{"formula": "ZrMnSi", "sg": "Pnma", "xc": "r2SCAN+rVV10", "density [g/cm³]": 5.99, "energy above competing phases [meV/atom]": -79, "cohesive energy [eV/atom]": 5.54, "states at Fermi level [per eV per atom]": 0.24}
{"formula": "rhombohedral AlSiTe", "sg": "R-3m, rhombohedral", "xc": "r2SCAN+D4", "density [g/cm³]": 3.71, "energy above competing phases [meV/atom]": 2}
{"formula": "monoclinic N3ScY2", "sg": "C2/m, monoclinic", "xc": "DFT (r2SCAN)", "density [g/cm³]": 5.40, "energy above competing phases [meV/atom]": 56, "cohesive energy [eV/atom]": 6.42}
{"formula": "rhombohedral S8Sc4Ti", "sg": "R-3m, rhombohedral", "xc": "DFT (r2SCAN)", "density [g/cm³]": 3.01, "energy above competing phases [meV/atom]": 127, "cohesive energy [eV/atom]": 5.31, "states at Fermi level [per eV per atom]": 0.06}
{"formula": "MgHfF6", "sg": "Fm-3m", "xc": "DFT (r2SCAN)", "density [g/cm³]": 4.18, "energy above competing phases [meV/atom]": -10, "cohesive energy [eV/atom]": 5.66}
{"formula": "cubic AlCsO2", "sg": "Fd-3m, cubic", "case": "spin-paired calculation", "xc": "DFT (r2SCAN)", "density [g/cm³]": 4.74}
{"formula": "orthorhombic Cu2HgLa2", "sg": "Cmmm, orthorhombic", "xc": "DFT (r2SCAN)", "density [g/cm³]": 8.39, "energy above competing phases [meV/atom]": 9, "cohesive energy [eV/atom]": 3.56, "states at Fermi level [per eV per atom]": 0.80}
{"formula": "SrPbO2", "sg": "P21/c", "xc": "DFT (r2SCAN)", "density [g/cm³]": 7.60, "energy above competing phases [meV/atom]": 26, "cohesive energy [eV/atom]": 4.66}
{"formula": "orthorhombic Cu5FeSc6", "sg": "Immm, orthorhombic", "xc": "DFT (r2SCAN)", "density [g/cm³]": 5.31, "energy above competing phases [meV/atom]": 46, "cohesive energy [eV/atom]": 4.23, "states at Fermi level [per eV per atom]": 0.77}
{"formula": "cubic Ga16Ru7Zr6", "sg": "Fm-3m, cubic", "xc": "DFT (r2SCAN)", "density [g/cm³]": 8.41, "energy above competing phases [meV/atom]": 64, "cohesive energy [eV/atom]": 4.78, "states at Fermi level [per eV per atom]": 0.41}
{"formula": "tetragonal O17Pb15Ti", "sg": "I4mm, tetragonal", "xc": "DFT (r2SCAN)", "density [g/cm³]": 8.70, "energy above competing phases [meV/atom]": 7, "cohesive energy [eV/atom]": 4.32}
{"formula": "orthorhombic HfPTi2", "sg": "Cmcm, orthorhombic", "xc": "DFT (r2SCAN)", "density [g/cm³]": 7.66, "energy above competing phases [meV/atom]": -23, "cohesive energy [eV/atom]": 5.73, "states at Fermi level [per eV per atom]": 0.72}
{"formula": "Ca2TiO4", "sg": "Pbam", "xc": "DFT (r2SCAN)", "density [g/cm³]": 3.77, "energy above competing phases [meV/atom]": 43, "cohesive energy [eV/atom]": 6.23}
{"formula": "tetragonal LiNi4O5", "sg": "I4/m, tetragonal", "xc": "DFT (r2SCAN)", "density [g/cm³]": 6.13, "energy above competing phases [meV/atom]": 29, "cohesive energy [eV/atom]": 4.74, "states at Fermi level [per eV per atom]": 0.29}
{"formula": "tetragonal In4KNa8", "sg": "I4/mmm, tetragonal", "xc": "DFT (r2SCAN)", "density [g/cm³]": 2.75, "energy above competing phases [meV/atom]": 30, "cohesive energy [eV/atom]": 1.60, "states at Fermi level [per eV per atom]": 0.39}
{"formula": "monoclinic CdS3Zn2", "sg": "Cc, monoclinic", "xc": "DFT (r2SCAN)", "density [g/cm³]": 4.41, "energy above competing phases [meV/atom]": 10, "cohesive energy [eV/atom]": 3.05}